Computed values

Formula & Space group & Functional & Correction by diffusion Monte Carlo to the cohesive energy [eV per atom] \\
\hline
Y(NH2)Te & Pnma & diffusion Monte Carlo on cohesion (with LDA's fixed nodes, against r2SCAN+rVV10) & 0.03 \\